At the r²SCAN+U level, La2CuFeO6 (P21/c) shows an elastic stiffness C44 of 76.5 GPa, an elastic stiffness C55 of 87.2 GPa, an elastic stiffness C66 of 79.5 GPa, an elastic stiffness C15 of 1.3 GPa, an elastic stiffness C25 of 1.6 GPa and an elastic stiffness C35 of -2.8 GPa.